Computed values

When BePb2SSe2 [#44] is calculated with DFT-LDA, the formation energy is -0.4 eV per atom.
We ran WC on PbNiScLi [#216] and found that its formation energy is -0.4 eV per atom.
When ZnIrTi4 [#123] is calculated with optB88-vdW, the formation energy is -0.5 eV per atom.
We ran RPA@r²SCAN on Zr2N [P-3m1] and found that its formation energy is -1.3 eV per atom.